Calculated properties

According to r²SCAN+D4, LiGeI3 [Cm] has a net magnetic moment μ of 0.00 Bohr magnetons per atom.
At the r²SCAN level, Be5ZnZr3 [#189] shows a net magnetic moment μ of 0.00 Bohr magnetons per atom.
According to r²SCAN+U, FeLiMg2O4 [#139] has a net magnetic moment μ of 0.00 Bohr magnetons per atom.
According to r²SCAN+rVV10, O3Pb2Rb2 [#155] has a net magnetic moment μ of 0.00 Bohr magnetons per atom.
At the GGA-PBE level, CaGeSi [#63] shows a net magnetic moment μ of 0.00 Bohr magnetons per atom.
At the r²SCAN+U level, KNiO4Ru [#6] shows a net magnetic moment μ of 0.14 Bohr magnetons per atom.
According to r²SCAN+U, NiMoO3F [Cc] has a net magnetic moment μ of 0.00 Bohr magnetons per atom.
According to r²SCAN+U+rVV10, Tl4VCl6 [Im-3m] (remark: the magnetic order is undecided) has a net magnetic moment μ of 0.00 Bohr magnetons per atom.
At the GGA-PBE level, pyrargyrite Ag3S3Sb shows a net magnetic moment μ of 0.00 Bohr magnetons per atom.
According to r²SCAN, Al6Ni11Y2 [#166] has a net magnetic moment μ of 0.00 Bohr magnetons per atom.
At the GGA-PBE level, F3PdRb [#221] shows a net magnetic moment μ of 0.00 Bohr magnetons per atom.
At the r²SCAN level, B14Be3 [#160] shows a net magnetic moment μ of 0.00 Bohr magnetons per atom.